According to PBE0-D3(BJ) on r2SCAN+rVV10 geometries, one CH4 molecule in densified form of amorphous SiO2 (remark: not checked against measurements; the glass is a bond-switching model) has a solution energy at the most stable site (relative to the free gas, negative if bound, median of 5 cells) of 0.07 eV.